At the DFT (r2SCAN) level, Pd₃(AsO₄)₂ (space group P-1) shows a calculated dE_g^dir/d ln V of -1.01 eV and a bulk modulus of elasticity of 27.6 GPa.